First-principles data

[r²SCAN with HSE06 band edges] trigonal NbLiO3, substitutional Au on the Li site (remark: spin-orbit coupling matters here, and is left out; less sure for a partly filled d or f shell; the host's gap is unsure): transition level (+2/0) above Ev = 2.46 eV, transition level (+2/0) below Ec = 2.58 eV
[DFT (r2SCAN)] hexagonal Ti in P63/mmc, hexagonal, isolated 5.1 nm thick (0001) slab, 22-layer slab at 300 K, current in the [11-20] direction, from site projections within atomic spheres (remark: magnetic here, unlike the bulk, perhaps spuriously; functionals differ widely on its moments): proportion of the total ballistic conductance G_bal in atomic plane 1, counting from the top = 4.1 %, proportion of the total ballistic conductance G_bal in atomic plane 2, counting from the top = 4.2 %, proportion of the total ballistic conductance G_bal in atomic plane 3, counting from the top = 4.6 %, proportion of the total ballistic conductance G_bal in atomic plane 4, counting from the top = 4.3 %, proportion of the total ballistic conductance G_bal in atomic plane 5, counting from the top = 4.8 %, proportion of the total ballistic conductance G_bal in atomic plane 6, counting from the top = 4.7 %
[transition-state theory with Eckart tunneling on PBE0-D3(BJ)//ωB97X-D3(BJ)] gas-phase ligand exchange Ni(acac)2 + SiH(CH3)3 → NiH(acac) + Si(CH3)3(OC(CH3)(CHC(CH3)(O))), acac: acetylacetonate (remark: not checked against measurements; a ground state's spin is unsure): log₁₀ of the rate coefficient in cm³ molecule⁻¹ s⁻¹ at 100 °C in the high-pressure limit = -27.2, log₁₀ of the rate coefficient in cm³ molecule⁻¹ s⁻¹ at 200 °C in the high-pressure limit = -24.8, log₁₀ of the rate coefficient in cm³ molecule⁻¹ s⁻¹ at 300 °C in the high-pressure limit = -23.3, log₁₀ of the rate coefficient in cm³ molecule⁻¹ s⁻¹ at 400 °C in the high-pressure limit = -22.2
[ωB97M-V/SMD//B3LYP-D4] the first transition state in the aqueous oxidation of the Si-Si bond of SiF3-SiH2CH3 (a cluster model of carbon-doped silicon) by H2O2, 3 further explicit waters, etchant at 1 mol/L, multistep oxidation; at this point: Si-O forms and H transfer: Si–Si(leaving group) Wiberg bond index = 0.88, IAO-derived charge of the silicon center = 1.62 e, charge of the departing Si atom in the intrinsic atomic orbital basis = 0.54 e, Wiberg index for the partially formed Si-O bond = 0.42
[LAK on r²SCAN geometries] amorphous gallium zinc oxide with an atomic Ga:Zn ratio of 1:2, Ga atom (bonded to 4 O; 2.62 Å from the defect) at interstitial H (charge +1; as a hydroxyl; nearest metals Ga at 2.3 Å, Zn at 2.4 Å, Ga at 2.4 Å, Ga at 2.6 Å and Zn at 2.7 Å) (remark: such values missed their lab check; a learned potential made the glass): quadrupole interaction constant C_Q of the ⁷¹Ga nucleus = 18.1 MHz
[r²SCAN+rVV10] Si0.5Ge0.5(100) with OH at each dimer's Si site and H at its Ge site, arranged on alternate sides of the dimer row, band of the torsion of OH bonded to Si (2 modes per cell) at the reacting site after the step O-H* + MoO2Cl2 → O-MoO2Cl* + HCl, cell area 1.2 nm² (remark: not checked against measurements; one random arrangement of the alloy; the product may have lower forms): absolute IR intensity A per cell (E-field perpendicular to the surface) = 1.4 km/mol
[PBEsol ΔSCF on r²SCAN+rVV10 geometries] OH-terminated m-ZrO2(-111) (4.5 bridging OH nm⁻²), C atom (bonded to 3 H and C; one of 3 alike) of intact adsorbed (3-aminopropyl)triethoxysilane, coverage 0.75 × 10¹⁴ cm⁻² (remark: not checked against measurements; a bond of the surface opens): core-level C 1s binding-energy shift (relative to C bonded to 3 H and C in gaseous APTES) = -0.40 eV
[r²SCAN+rVV10//rev-vdW-DF2] reaction CO* → C* + O* on Al/Co-terminated CoAl(110) precovered with 6.6 CO per nm², surface cell area 0.91 nm² (remark: the same calculation in rev-vdW-DF2 missed its lab check on clean surfaces' barriers; the layer rearranges into a higher form than its reference, and a lower one may exist; the energy of spin polarization is rev-vdW-DF2's; the slab's lower magnetic state isn't used): Ea,rev (from separately adsorbed products) = 2.03 eV
[LAK on r²SCAN geometries] amorphous indium zinc oxide with an atomic In:Zn ratio of 2:1, O atom (bonded to 4 In at 2.11 to 2.25 Å), quenched, defect-free, sample ID 3 (remark: such values missed their lab check; a learned potential made the glass): ¹⁷O quadrupole coupling C_Q (eQV_zz/h) = -1.88 MHz
[HISS] interstitial In near the interface of amorphous HfO2 on amorphous In3GaZn2O8, 1.0 Å into the amorphous HfO2 from interface 1, bonded to 4 O at charge +3, bonded to 1 In + 3 O at charge +1 (remark: one site in one model; shallow levels aren't counted; includes a wider rearrangement of the stack): stable defect charge at EF − EV = 0, with EV that of a-In3GaZn2O8 = 3 e, stable charge state at the CBM of amorphous In3GaZn2O8 = 1 e
[DFT (r2SCAN)] non-crystalline In–Ga–Zn oxide with [In]:[Ga]:[Zn] = 10:1:1, O atom (bonded to 3 In and 1 Ga; 3.09 Å from the defect) at an O vacancy (charge 0; the missing O was bonded to 2 In and 1 Ga; nearest metals Ga at 1.5 Å, In at 1.6 Å, In at 2.3 Å, In at 3.2 Å and In at 3.5 Å) (remark: not checked against measurements; a learned potential made the glass; with the core hole its sign may differ): initial-state ΔBE(O 1s) vs. the O mean in the defect-free film = 0.12 eV, O 1s binding energy shift without final-state effects, relative to the same atom in the absence of the defect = -0.01 eV
[LAK on r²SCAN geometries] amorphous In-Ga oxide (In:Ga = 1:2), O atom (bonded to 1 In and 2 Ga at 1.83 to 2.09 Å) (the 2nd highest in coupling of 3 such), defect-free, quenched sample 6 (remark: such values missed their lab check; a learned potential made the glass): ¹⁷O quadrupole coupling C_Q (eQV_zz/h) = 5.09 MHz
[harmonic transition-state theory on RPBE//rev-vdW-DF2] reaction Ti(N(CH3)2)2Cl2* → Ti(N(CH3)2)Cl2* + N(CH3)2* on Al-terminated γ-TiAl(110) precovered with 3.7 CH3CH(CH2)CH3 per nm², surface cell area 1.37 nm² (remark: the surface itself rearranges; the layer rearranges into a higher form than its reference, and a lower one may exist; may include a further rebuilding of the surface; may be too fast, as any rise to the separated fragments isn't counted): log10 of the reactive sticking coefficient at 300 °C, neglecting site blocking by the layer = -54.2
[HSE06 (partly with r²SCAN force constants) + T-matrix and Boltzmann transport] rhombohedral GaInZnO4 in R3m, rhombohedral, V_O, ordered crystal model, O site in a 1 Ga/3 In coordination shell, defect charge q = +2, N_def = 1×10^20 cm^-3, phonon-electron scattering omitted (remark: the same calculation in r2SCAN missed its lab check on dopants that give free carriers; the defect's scattering is probably a little low; the real, disordered material conducts heat much less well; a lower structure may have been missed; this charge state may not be the stable one): κph(300 K) along c = 15.5 W/(m K)
[r²SCAN+rVV10] P_W point defect in suspended monolayer 2H-WSe2 (remark: such values missed their lab check): donor level (+1/0) above Ev = 0.01 eV, donor level (+1/0) below Ec = 1.69 eV, vacuum-referenced (+1/0) charge transition level = -5.34 eV, acceptor level (0/−1) above Ev = 0.89 eV, acceptor level (0/−1) below Ec = 0.81 eV, vacuum-referenced (0/-1) charge transition level = -4.45 eV
[HSE06-D3(BJ)//r²SCAN+rVV10] hydroxylated β-Ga2O3(010), with 5.8 terminal OH and 5.8 bridging OH per nm², reaction O-H* + SiCl4 → O-SiCl3* + HCl (first ligand exchange), 1.37 nm² cell (remark: not checked against measurements; includes a rearrangement of the surface; other bonds change too): pre-reaction adsorption energy (negative = energetically favorable) = -1.26 eV
[detailed balance with unit sticking on r²SCAN+rVV10//rev-vdW-DF2] AlH(CH3)Cl(ads) on Ni2Al3(10-11) with Al termination (remark: the same calculation in rev-vdW-DF2 missed its lab check on binding energies): base-10 logarithm of the desorption rate constant in s⁻¹ at 200 °C = -7.7, base-10 logarithm of the desorption rate constant in s⁻¹ at 300 °C = -3.4, base-10 logarithm of the desorption rate constant in s⁻¹ at 400 °C = -0.3
[ωB97M-V/SMD//B3LYP-D4] transition state in the aqueous oxidation of the Ge-H bond of Ge(SiH3)2(OH)-H (a cluster model of SiGe) by HO2⁻, 3 further explicit waters, etchant at 1 mol/L, one-step oxidation; at this point: Ge-O forms, H-O forms, Ge-H breaks, O-O breaks and H transfer (remark: probably too high, as this functional overestimates saddles with a long O-O bond): WBI(Ge–H_leaving) = 0.53, IAO-derived charge of the germanium center = 0.65 e, charge of the departing H atom in the intrinsic atomic orbital basis = -0.12 e, Wiberg index for the partially formed Ge-O bond = 0.56
[LAK on r²SCAN geometries] non-crystalline In–Ga–Zn oxide with [In]:[Ga]:[Zn] = 1:3:6, O atom (bonded to 2 Ga and 1 Zn; 3.80 Å from the defect) at an O vacancy holding one H (charge -1; as H on metal; the missing O was bonded to 1 In, 1 Ga and 2 Zn; nearest metals Zn at 1.9 Å, Zn at 2.0 Å, Ga at 2.0 Å, In at 2.2 Å and Zn at 2.8 Å) (remark: such values missed their lab check; a learned potential made the glass; it may ionize in a larger cell; metals trap two of the electrons, and in HSE06 such forms are almost never as stable as charge +1): ¹⁷O quadrupole coupling C_Q (eQV_zz/h) = 4.54 MHz
[harmonic transition-state theory on optB88-vdW//rev-vdW-DF2] the reaction HCOOH* → COOH* + H* on Ru(10-15) precovered with 2.2 tmm per nm², 1.35 nm² cell, tmm: trimethylenemethane (remark: the same calculation in rev-vdW-DF2 missed its lab check on clean surfaces' barriers; the layer has a lower arrangement that the search missed; the barrier may be too high, as the path starts above the reactants' lowest state; counts from the reactant's rearranged layer; the top may be too high, as its layer is in a higher form than the reactant's; the search may have missed a lower arrangement of the layer; any barrier to entering the layer is left out): log10 of the reactive sticking coefficient at 300 °C, neglecting site blocking by the layer = 0.0
[DFT (r2SCAN)] MgO, complex of substitutional Ga on the Mg site and the O vacancy, net charge +1 e (remark: such values missed their lab check, which had only other elements; the frozen core may make Mg's shifts 10 to 20% too large): Mg 2p binding-energy shift from the defect-free crystal in the initial-state approximation (average of 4 atoms 2.4 Å from the defect center) = 0.59 eV, initial-state chemical shift of the magnesium 2p binding energy for one atom 3.1 Å from the centre of the defect, referenced to the perfect lattice = 0.63 eV
[optB88-vdW on rev-vdW-DF2 geometries] bare Ir(111), ordered monolayer of the amine C6H7N (R-NH2 → RNH2*, R = phenyl) (remark: not checked against measurements; a thicker slab probably binds a little more strongly; a small difference, which magnifies errors; at one density or more, not every molecule is bonded to the surface): grafting energy per additional molecule between grafting densities of 3.93 and 4.49 nm⁻² (negative = favourable) = -0.8 eV, grafting energy per additional molecule between grafting densities of 4.49 and 5.24 nm⁻² (negative = favourable) = -0.2 eV
[r²SCAN on HSE06 geometries] zinc-blende InP in F-43m, S on P's site next to a vacancy of P, charge +1, spin 1/2, about C1 symmetry, nucleus: S with 3 In at 2.58 to 2.61 Å, part of the defect, 6.27 Å from the atom with the most spin (remark: this charge is never the stable one; the isotropic part lacks core polarization): A_iso(³³S) = 24.5 MHz, anisotropic ³³S hyperfine parameter b (A∥ = a + 2b) = 1.10 MHz
[PBEsol on HSE06 geometries] alpha-Al2O3 in R-3c, Ru on Al's site, charge -2, spin 1/2, about C1 symmetry, nucleus: O with 4 Al at 1.84 to 2.02 Å, 4.77 Å from the atom with the most spin (remark: this charge is never the stable one): isotropic hyperfine parameter a for ¹⁷O = -14.0 MHz, anisotropic part b of the ¹⁷O hyperfine interaction (A∥ = a_iso + 2b) = -0.83 MHz, quadrupolar coupling constant χ of oxygen-17 = 3.25 MHz, Voronoi spin population of the atom = 0.007 electrons
[HSE06 ΔSCF on r²SCAN+rVV10 geometries] (0001) face of wurtzite-structure ZnO after hydroxylation, carrying 5.6 OH bridges per nm², surface O atom (bonded to Zn, and to Ga of the adsorbate; accepting an H bond from O; 0.6 Å above the adsorbate-free surface's top heavy atom) beside the adsorbed product of the step O-H* + Ga(NMe2)3 → O-Ga(NMe2)2* + HNMe2, coverage 0.92 × 10¹⁴ cm⁻² (remark: its lab check passed, but had no case like this; the slab has an unscreened polarization field; the slab's own field lowers the top's lines by roughly 0.2 eV against the substrate's; the product may have lower forms): O 1s core ionization energy (relative to the vacuum level of the surface with no adsorbate, calibrated using one experimental peak) = 531.84 eV, oxygen 1s core-electron binding energy shift (ΔCEBE) from the same level in the substrate = -1.28 eV
[rev-vdW-DF2] N(CH3)2-precovered Mo(110) (4.5 N(CH3)2 per nm²) with adsorbed Al(CH3)3, surface cell area 1.12 nm² (remark: this method missed its lab check on clean surfaces): surface binding energy of the adsorbate, Eb (negative if bound) = -0.45 eV
[DFT (LDA)] cubic rocksalt (B1) AlN with calcium and tin substituting 12.5% and 12.5% of the cations, respectively, zero external stress, random alloy modelled by one Al36Ca6Sn6N48 SQS (remark: the same calculation in r2SCAN+rVV10 missed its lab check): relative energy (wurtzite phase = 0) = 248.6 meV per formula unit
[rev-vdW-DF2//r²SCAN+rVV10] initially bare rutile TiO2(110), after replacing 1.7 O per nm² by S, reaction O(surface) + 1/2 S2(g) → S(surface) + 1/2 O2(g), 1.15 nm² surface cell (remark: not checked against measurements; sensitive to the slab's thickness): coverage-averaged reaction energy, 0 → this coverage = 2.33 eV
[DFT (r2SCAN)] non-crystalline In–Ga–Zn oxide with [In]:[Ga]:[Zn] = 3:2:1, Ga atom (bonded to 5 O; 2.59 Å from the defect) at interstitial H (charge -1; as a hydroxyl; nearest metals Ga at 2.5 Å, Ga at 2.6 Å, Ga at 2.6 Å, In at 2.8 Å and In at 2.8 Å) (remark: not checked against measurements; a learned potential made the glass; it may ionize in a larger cell; metals trap two of the electrons, and in HSE06 such forms are almost never as stable as charge +1; includes a lasting rearrangement of the glass; without the cell's charged background, about 0.2 eV higher per unit of positive charge; with the core hole its sign may differ): initial-state ΔBE(Ga 1s) vs. the Ga mean in the defect-free film = 0.20 eV, Ga 1s binding energy shift without final-state effects, relative to the same atom in the absence of the defect = 0.24 eV
[r²SCAN+rVV10 with HSE06 band edges] cubic CdMg3Te4 in P-43m, cubic, substitutional Si on the Mg site, ordered alloy (remark: a further charge may be stable): most positive stable charge state = 2 e
[HSE06 on r²SCAN geometries] fluorine-doped Ga2O3 in the α (R-3c) phase (F on 4.17% of O sites, 2.6×10²¹ F atoms per cm³), neutral dopants arranged periodically, fixed undoped r2SCAN cell, without spin-orbit interaction (remark: not checked against measurements): free electrons per dopant = 1, calculated undoped host band gap = 4.616 eV
[r²SCAN with half a core hole] non-crystalline In–Ga–Zn oxide with [In]:[Ga]:[Zn] = 5:1:6, O atom (neighbours Zn at 1.94 Å (which has 4 O), Zn at 1.96 Å (4 O), Zn at 1.99 Å (4 O), Zn at 2.00 Å (4 O)), quenched structure 6, no defects, broadening of 1 eV, energy axis shifted so the ZnO peak matches experiment (remark: such values missed their lab check; a learned potential made the glass): X-ray absorption onset E_onset at the O K edge (0.25 Mb criterion) = 532.12 eV, center of gravity of the O K-edge absorption from 528 to 548 eV = 538.80 eV, energy of the 1st of 2 peaks in the oxygen K-edge X-ray absorption spectrum = 535.1 eV, energy of the 2nd of 2 peaks in the O K-edge XANES = 537.3 eV